First-principles data

With r2SCAN, we obtain for LaS in contact with 4H-SiC(000-1) an interfacial energy of 2.08 J/m^2.
With r2SCAN, we obtain for Pd3P in contact with SiGe(110) an interfacial energy of 0.09 J/m^2.
With r2SCAN, we obtain for Pt3Te4 in contact with Si(111) an interfacial energy of -0.80 J/m^2.
With r2SCAN, we obtain for NiAs in contact with BeTe(110) an interfacial energy of 1.09 J/m^2.
With r2SCAN, we obtain for Mg on Ga2AsSb(110) an interfacial energy of -0.14 J/m^2.
With r2SCAN, we obtain for ScAu in contact with InP(100) an interfacial energy of -0.27 J/m^2.
With r2SCAN, we obtain for La5Si3 in contact with Si(100), with Sb segregation an interfacial energy of -0.11 J/m^2.
With r2SCAN, we obtain for Na on 3C-SiC(001) an interfacial energy of 1.77 J/m^2.
Calculations on ScB12 on diamond(111) with r2SCAN yield an interfacial energy of 1.72 J/m^2.
With r2SCAN, we obtain for Re2P in contact with ZnO(10-10) an interfacial energy of 1.55 J/m^2.
Calculations on Hf2Ga in contact with GaN(000-1) with r2SCAN yield an interfacial energy of -2.78 J/m^2.
With r2SCAN, we obtain for Zr2Rh in contact with GaN(0001) an interfacial energy of -2.42 J/m^2.
Calculations on ScSi in contact with BeTe(110) with r2SCAN yield an interfacial energy of 0.41 J/m^2.
With r2SCAN, we obtain for SrGe in contact with AlGaSb2(110) an interfacial energy of -0.34 J/m^2.
With r2SCAN, we obtain for Sc5Pb3 on O-terminated diamond(110) an interfacial energy of -2.37 J/m^2.
Calculations on YSe in contact with α-Ga2O3(0001) with r2SCAN yield an interfacial energy of -1.10 J/m^2.
With r2SCAN, we obtain for YSi on InP(110) an interfacial energy of -0.58 J/m^2.
With r2SCAN, we obtain for Nb3Ga in contact with diamond(100) an interfacial energy of 2.93 J/m^2.
Calculations on ScSi in contact with AlN(10-10) with r2SCAN yield an interfacial energy of 1.39 J/m^2.
With r2SCAN, we obtain for ZrSi in contact with Ge(111) an interfacial energy of 0.26 J/m^2.
With r2SCAN, we obtain for NbPt2 in contact with Cd2SeTe(001) an interfacial energy of 1.14 J/m^2.
With r2SCAN, we obtain for VPt3 on diamond(110) an interfacial energy of 4.18 J/m^2.
Calculations on PtSn on β-Ga2O3(100) with r2SCAN yield an interfacial energy of 1.50 J/m^2.
With r2SCAN, we obtain for TiCu in contact with 3C-SiC(100) an interfacial energy of 0.45 J/m^2.